Computed values

crystal; symmetry; method; excess enthalpy over a mechanical mixture of P-42m InGa2AlP4 and P-42m InGa2AlAs4 [meV atom⁻¹]
AlGa2InAs2P2; P2; PET-OMat-S (machine-learned potential); 7.821